{"compound": "PuPt2Si2", "space_group": "#129", "system": "(100) surface plane, 8.4 Å film", "method": "SOGGA", "remark": "not the ground state", "electron work function [eV]": 4.26}
{"compound": "WRu3", "space_group": "#139", "system": "(100) surface plane, 3.8 Å film", "method": "r2SCAN+SOC", "electron work function [eV]": 4.60}
{"compound": "Nb3CrAl2C2", "space_group": "P3m1", "system": "(11-20) surface, 7.6 Å film", "method": "LDA", "electron work function [eV]": 3.58}
{"compound": "Ti3MoPt", "space_group": "#63", "system": "(001) surface plane, 8.8 Å film", "method": "LDA", "electron work function [eV]": 4.22}
{"compound": "TaW3Si8", "space_group": "C2/m", "system": "(001) surface, 11.9 Å film", "method": "r²SCAN", "electron work function [eV]": 4.37}
{"compound": "Mg6In2Ga", "space_group": "#189", "system": "(10-10) surface plane, 20.8 Å film", "method": "PBEsol", "electron work function [eV]": 3.93}
{"compound": "LaPdBi2", "system": "slab model of the (101) surface, about 8 Å thick (on the ordered crystal's own axes)", "method": "LDA", "electron work function [eV]": 4.36}
{"compound": "CaNi2In2", "space_group": "C2/m", "system": "(010) surface, 8.0 Å film", "method": "HSE06", "electron work function [eV]": 3.77}
{"compound": "FePbO3", "space_group": "#148", "system": "2D slab, 1 layer", "method": "rev-vdW-DF2", "remark": "doubtful", "electron work function [eV]": 3.63}
{"compound": "Mg5TiIr6", "space_group": "#71", "system": "(001) surface plane, 13.0 Å film", "method": "PBEsol", "electron work function [eV]": 4.15}
{"compound": "CaPt2AlSi", "space_group": "#129", "system": "(100) surface plane, 12.4 Å film", "method": "N12", "electron work function [eV]": 3.65}
{"compound": "BaPt4B4", "space_group": "#87", "system": "(001) surface plane, 3.5 Å film", "method": "HSE06", "electron work function [eV]": 3.65}